Calculated properties

According to HSE12s, HfPd [Cmcm] has a density of states N(E) averaged over approximately EF ± 0.4 eV of 0.511 states/eV per atom.
At the r²SCAN level, Na replacing vanadium (Na_V) in alpha-Sr2VO4 [I4/mmm] (1 in every 5 substituted) shows a density of states N(E) averaged over approximately EF ± 0.4 eV of 0.227 states/eV per atom, a degree of spin polarisation around EF of 45.69 %, a total magnetic moment per cell of 0.983 μB and a maximum spin magnetic moment on a single atom of 0.213 μB.
According to r²SCAN+D3(BJ), VZrS2Se2 [P-3m1] has a density of states N(E) averaged over approximately EF ± 0.4 eV of 0.350 states/eV per atom, a degree of spin polarisation around EF of 76.20 % and a maximum spin magnetic moment on a single atom of 1.379 μB.
According to optB88-vdW, Zn substituting for Pt (site 1 of 2) in La3IrPt2 [C2/m] (1 in 12) has a density of states N(E) averaged over approximately EF ± 0.4 eV of 0.649 states/eV per atom.
At the HSE06 level, a neutral Cu-on-Ag antisite in AgCu2I4 [I-4] (35-atom cell) shows a density of states N(E) averaged over approximately EF ± 0.4 eV of 0.612 states/eV per atom.
According to PBEsol, Al replacing Co (AlCo) in MnCoPdNi [P42/mmc] (1 in every 8 substituted) has a density of states N(E) averaged over approximately EF ± 0.4 eV of 1.176 states/eV per atom, a degree of spin polarisation around EF of -1.56 %, a total magnetic moment per cell of 41.97 μB and a maximum spin magnetic moment on a single atom of 3.185 μB.
According to HSE06, Sb replacing Si (SbSi) (next to 4 Ni, 2 Rh and 4 Si) in RhNiSi2 [P4mm] (1 in every 16 substituted) has a density of states N(E) averaged over approximately EF ± 0.4 eV of 0.217 states/eV per atom.
At the HSE12s level, L12 TaRh3 [Pm-3m] shows a density of states N(E) averaged over approximately EF ± 0.4 eV of 0.391 states/eV per atom.
At the BEEF-vdW level, La2PdPtSi2 [Pc] shows a density of states N(E) averaged over approximately EF ± 0.4 eV of 0.660 states/eV per atom.
At the HSE06 level, a neutral Pd vacancy (site 3 of 4) in VPd9Zn2 [P4/mmm] (48-atom cell) shows a density of states N(E) averaged over approximately EF ± 0.4 eV of 0.567 states/eV per atom.
At the PBEsol level, Hf substituting for Zr (14-fold site) in Zr6RuBi2 [P31m] (1 in 18) shows a density of states N(E) averaged over approximately EF ± 0.4 eV of 0.909 states/eV per atom.
According to r²SCAN, ScRu2P2 [I4/mmm] has a density of states N(E) averaged over approximately EF ± 0.4 eV of 0.360 states/eV per atom.
At the WC level, La3Pt2NiIn3 [P-62m] shows a density of states N(E) averaged over approximately EF ± 0.4 eV of 0.699 states/eV per atom.
According to BEEF-vdW, Zn replacing Ir (ZnIr) (site 2 of 3) in Ir3Co4Pt [P4mm] (8.33% Zn doping) has a density of states N(E) averaged over approximately EF ± 0.4 eV of 1.255 states/eV per atom, a degree of spin polarisation around EF of -21.50 %, a total magnetic moment per cell of 24.11 μB and a maximum spin magnetic moment on a single atom of 1.734 μB.
At the r²SCAN level, La3Pt4Ge4 [Immm] shows a density of states N(E) averaged over approximately EF ± 0.4 eV of 0.604 states/eV per atom.
At the HSE06 level, the neutral N vacancy (VN) in ordered Sc1.5Al0.5N [P63/mmc] (48-atom simulation cell) shows a density of states N(E) averaged over approximately EF ± 0.4 eV of 0.296 states/eV per atom.
According to r²SCAN, Ag replacing Mg (AgMg) (next to 2 Al, 2 In and 8 Mg) in ordered Mg3In0.5Al0.5 [P4/mmm] (16.7% Ag doping) has a density of states N(E) averaged over approximately EF ± 0.4 eV of 0.362 states/eV per atom.
At the rVV10 level, Mn replacing Sc (MnSc) (3-fold site) in Sc2Ge3S3Te3 [R3m] (1 in every 6 substituted) shows a density of states N(E) averaged over approximately EF ± 0.4 eV of 0.201 states/eV per atom, a degree of spin polarisation around EF of -17.75 %, a total magnetic moment per cell of 4.995 μB and a maximum spin magnetic moment on a single atom of 4.186 μB.
At the WC level, the neutral O vacancy (VO) in La2Y4Sn3O2 [I4/mmm] (33-atom simulation cell) (remark: doubtful: the average over energy may be far from the value at the Fermi level itself, and can even change the other way) shows a density of states N(E) averaged over approximately EF ± 0.4 eV of 0.638 states/eV per atom.
According to MGGAC, Pd replacing Pt (PdPt) (8-fold site) in Pt2Te [C2/m] (1 in every 24 substituted) has a density of states N(E) averaged over approximately EF ± 0.4 eV of 0.416 states/eV per atom.
At the vdW-DF-cx level, the neutral Ba vacancy (VBa) in Ba2Mg17 [R-3m] (38-atom simulation cell) shows a density of states N(E) averaged over approximately EF ± 0.4 eV of 0.505 states/eV per atom.
At the rMS-RPBEl level, Ca3PdGa3Sn2 [P-62m] shows a density of states N(E) averaged over approximately EF ± 0.4 eV of 0.388 states/eV per atom.
According to GFN1-xTB (tight binding), I replacing Se (ISe) (site 1 of 3) in MgZr4Se8 [C2/m] (1 in every 16 substituted) (remark: doubtful: it relaxed to a cell whose proportions differ from the given one's by over 8%) has a density of states N(E) averaged over approximately EF ± 0.4 eV of 1.963 states/eV per atom.
At the HSE06 level, ZrFe5Ga7 [C2] shows a density of states N(E) averaged over approximately EF ± 0.4 eV of 0.299 states/eV per atom, a degree of spin polarisation around EF of -22.91 % and a maximum spin magnetic moment on a single atom of 2.980 μB.
At the MS-PBEl level, Cu2CoGeO5 [C2/m] shows a density of states N(E) averaged over approximately EF ± 0.4 eV of 0.247 states/eV per atom, a degree of spin polarisation around EF of -71.21 % and a maximum spin magnetic moment on a single atom of 2.675 μB.
At the r²SCAN+SOC level, Ti2NbSb [P4/mmm] shows a density of states N(E) averaged over approximately EF ± 0.4 eV of 0.752 states/eV per atom.
According to optB88-vdW, the neutral Ge vacancy (VGe) (site 2 of 13) in SnGe13 [P1] (28-atom simulation cell) has a density of states N(E) averaged over approximately EF ± 0.4 eV of 0.198 states/eV per atom.
According to LAK, Sc4AsSe3 [I4/mmm] has a density of states N(E) averaged over approximately EF ± 0.4 eV of 0.492 states/eV per atom.
At the r²SCAN level, Mg2ScZn [F-43m] shows a density of states N(E) averaged over approximately EF ± 0.4 eV of 0.399 states/eV per atom.
According to vdW-DF-C09, Pb substituting for Sn (site 3 of 4) in NiAuSn6 [C2/m] (1 in 24) (remark: doubtful) has a density of states N(E) averaged over approximately EF ± 0.4 eV of 0.474 states/eV per atom.
According to r²SCAN+SOC, B replacing N (BN) in Hf2InN [R-3m] (1 in every 7 substituted) has a density of states N(E) averaged over approximately EF ± 0.4 eV of 0.340 states/eV per atom.
At the MVS level, Mn23C6 [Fm-3m] shows a density of states N(E) averaged over approximately EF ± 0.4 eV of 1.035 states/eV per atom, a degree of spin polarisation around EF of 30.33 % and a maximum spin magnetic moment on a single atom of 3.302 μB.